First-principles data

Fe2MnSi (Fm-3m, cubic), under biaxial strain of +2% in the (001) plane / r2SCAN meta-GGA / magnetic moment: 1.66 μB/atom [measured: unstrained Fe2MnSi (L2_1, Fm-3m): saturation moment per atom = 0.583 μB]
Ti6Hf2SiGe3 (C2, monoclinic) / PET-OMat-S (machine-learned potential) / volume: 17.0 Å³/atom